First-principles data

Task: estimate the DFT-LDA result for NiAs-type MoN (space group P6₃/mmc) (-2% uniaxial deformation along [11̄00]).
Answer: density of states within about 0.2 eV of the Fermi level 0.457 states/eV per atom, mean Fermi velocity 7.108 10⁵ m/s, energy relative to the unstrained cell 6.528 meV/atom and uniaxial stress, positive in tension -10.83 GPa

Q: What does DFT (PBEsol) give for cubic AlHfPtZr (space group F4̄3m) (at the lattice parameters of HfZrNiAl)?
A: The density of states within about 0.2 eV of the Fermi level is 1.447 states/eV per atom and the mean Fermi velocity is 2.555 10⁵ m/s.

Task: estimate the TPSS result for Cu2TlSe2 (space group I4/mmm).
Answer: density of states within about 0.2 eV of the Fermi level 0.468 states/eV per atom

Task: estimate the RPBE result for tetragonal Al₆NbTa (space group P4/mmm) (-1% (001) biaxial strain).
Answer: density of states within about 0.2 eV of the Fermi level 0.128 states/eV per atom

Task: estimate the vdW-DF2 result for Au (space group Fm-3m).
Answer: density of states within about 0.2 eV of the Fermi level 0.301 states/eV per atom, mean Fermi velocity 13.52 10⁵ m/s, shear modulus (Hill average) 16.58 GPa, Young's modulus (Hill average) 47.28 GPa, elastic constant C11 117.2 GPa and elastic constant C12 99.86 GPa
As measured, Au (Fm-3m) has a shear modulus of 28.2 GPa (polycrystal), a Young's modulus of 82.7 GPa (wrought), a C11 of 192.44 GPa (single crystal, 296.5 K) and a C12 of 163.1 GPa (fcc, 300 K).

Task: estimate the DFT (PBE) result for rhombohedral NiZn (space group R3̄m) (at the lattice parameters of CuZn).
Answer: density of states within about 0.2 eV of the Fermi level 0.780 states/eV per atom and largest spin moment on one atom 0.000 μB

Task: estimate the DFT (PBE) result for orthorhombic As₂Ga₂Li (space group Cmmm) (remark: doubtful).
Answer: density of states within about 0.2 eV of the Fermi level 0.403 states/eV per atom

Q: What does DFT (PBEsol) give for Fe2Co3Ni3 (space group P4mm)?
A: The density of states within about 0.2 eV of the Fermi level is 0.812 states/eV per atom, the spin polarisation near the Fermi level is -52.92 % and the largest spin moment on one atom is 2.691 μB.

Q: What does DFT (PBE) give for cubic NTc (space group Pm3̄m)?
A: The density of states within about 0.2 eV of the Fermi level is 0.661 states/eV per atom, the shear modulus (Hill average) is 164.6 GPa, the Young's modulus (Hill average) is 423.0 GPa, the energy relative to the NiAs type structure is -141.5 meV/atom, the Poisson's ratio (Hill average) is 0.285 and the longitudinal speed of sound in a polycrystal is 8.018 km/s.

Task: estimate the r2SCAN meta-GGA result for a free-standing 2D crystal of BaSe₂SnTe.
Answer: density of states within about 0.2 eV of the Fermi level 1.149 states/eV per atom

Q: What does r2SCAN meta-GGA give for Ru5GeSi4 (space group R-3m) (+1.2% shear strain between [1-100] and [11-20])?
A: The density of states within about 0.2 eV of the Fermi level is 0.139 states/eV per atom, the energy relative to the unstrained cell is 0.610 meV/atom and the shear stress is 1.318 GPa.

Task: estimate the r2SCAN meta-GGA result for trigonal PdSeTe (space group P3m1) (+2% (112̄0) biaxial strain).
Answer: density of states within about 0.2 eV of the Fermi level 0.463 states/eV per atom

Task: estimate the WC result for rhombohedral CCrSiTi (space group R3m).
Answer: density of states within about 0.2 eV of the Fermi level 0.964 states/eV per atom and mean Fermi velocity 2.333 10⁵ m/s

Q: What does r2SCAN meta-GGA give for Ag6InSn (space group Pmm2) (remark: doubtful)?
A: The density of states within about 0.2 eV of the Fermi level is 0.308 states/eV per atom.

Q: What does PBE+rVV10L give for tetragonal O₃RuSr (space group I4/mcm)?
A: The density of states within about 0.2 eV of the Fermi level is 0.464 states/eV per atom, the spin polarisation near the Fermi level is -26.91 % and the largest spin moment on one atom is 1.228 μB.
In the lab, O3RuSr (perovskite, Pnma) shows an ordered moment of 1.4 μB (for Ru, neutron diffraction).

Task: estimate the r2SCAN meta-GGA result for trigonal C₄MoSi₃ (space group P3m1) (+4.5% shear deformation between [112̄0] and [11̄00]).
Answer: density of states within about 0.2 eV of the Fermi level 0.252 states/eV per atom, energy relative to the unstrained cell 9.705 meV/atom and shear stress 6.289 GPa

Q: What does DFT (PBE) give for trigonal C₃Ge₂Sn₅ (space group P3m1)?
A: The density of states within about 0.2 eV of the Fermi level is 0.222 states/eV per atom.

Task: estimate the WC result for cubic AuGaLi₂ (space group F4̄3m) (P = 15 GPa).
Answer: density of states within about 0.2 eV of the Fermi level 0.263 states/eV per atom and mean Fermi velocity 11.12 10⁵ m/s

Task: estimate the DFT (PBEsol) result for hexagonal BaFeO₃ (space group P6₃/mmc) (+2.25% shear deformation between [11̄00] and [112̄0]).
Answer: density of states within about 0.2 eV of the Fermi level 0.302 states/eV per atom, spin polarisation near the Fermi level -99.98 %, largest spin moment on one atom 1.673 μB, energy relative to the unstrained cell 1.063 meV/atom and shear stress 1.169 GPa

Q: What does DFT (PBE) give for hexagonal MoN₂Nb (space group P6̄m2)?
A: The density of states within about 0.2 eV of the Fermi level is 0.441 states/eV per atom, the mean Fermi velocity is 4.902 10⁵ m/s, the shear modulus (Hill average) is 187.9 GPa, the Young's modulus (Hill average) is 474.1 GPa, the elastic constant C11 is 582.2 GPa and the elastic constant C12 is 171.4 GPa.

Q: What does DFT-LDA give for CuScAsCl (space group R3m) (on the lattice of CuAlAsCl)?
A: The density of states within about 0.2 eV of the Fermi level is 0.719 states/eV per atom.

Task: estimate the DFT (PBEsol) result for hexagonal AlC₂Cr₄Ga (space group P6̄m2) (+1% (0001) biaxial strain).
Answer: density of states within about 0.2 eV of the Fermi level 0.878 states/eV per atom

Task: estimate the PBE+D2 result for hexagonal AlC₂Cr₄Sn (space group P6̄m2).
Answer: density of states within about 0.2 eV of the Fermi level 0.913 states/eV per atom, spin polarisation near the Fermi level -10.28 % and largest spin moment on one atom 0.496 μB

Task: estimate the PBE+D3(BJ) result for trigonal MoS₂Se₂Ta (space group P3m1) ((0001)-plane biaxial strain: -4.5%, cell clamped out of plane).
Answer: density of states within about 0.2 eV of the Fermi level 0.496 states/eV per atom, energy relative to the unstrained cell 65.86 meV/atom and mean in-plane stress, positive in tension -12.96 GPa

Task: estimate the r2SCAN meta-GGA result for rhombohedral CdIr₄ (space group R3̄m).
Answer: density of states within about 0.2 eV of the Fermi level 0.881 states/eV per atom

Q: What does DFT (PBE) give for a free-standing 2D crystal of PtSe₃TeZr (-2% equibiaxial in-plane strain)?
A: The density of states within about 0.2 eV of the Fermi level is 0.286 states/eV per atom.

Q: What does DFT (PBEsol) give for a free-standing 2D crystal of HfSSe₃Ta (-0.8% equibiaxial in-plane strain)?
A: The density of states within about 0.2 eV of the Fermi level is 0.329 states/eV per atom, the energy relative to the unstrained cell is 1.459 meV/atom and the mean in-plane stress, positive in tension is -0.827 N/m.

Q: What does WC give for tetragonal CoFe₂Pd₅ (space group P4/mmm) (-0.75% (100) biaxial strain)?
A: The density of states within about 0.2 eV of the Fermi level is 0.682 states/eV per atom, the spin polarisation near the Fermi level is -55.04 % and the largest spin moment on one atom is 3.131 μB.

Task: estimate the AM05 result for Zr3Al (space group Pm-3n) (on the lattice of Nb3Al) (remark: doubtful).
Answer: density of states within about 0.2 eV of the Fermi level 0.997 states/eV per atom

Q: What does DFT (PBE) give for trigonal C₃GeMo₃Sn (space group P3m1) (P = 5 GPa)?
A: The density of states within about 0.2 eV of the Fermi level is 0.531 states/eV per atom.

Task: estimate the DFT (PBE) result for TiWO5 (space group Pm).
Answer: density of states within about 0.2 eV of the Fermi level 0.080 states/eV per atom

Q: What does DFT (PBE) give for rocksalt BHf?
A: The density of states within about 0.2 eV of the Fermi level is 0.559 states/eV per atom and the mean Fermi velocity is 6.720 10⁵ m/s.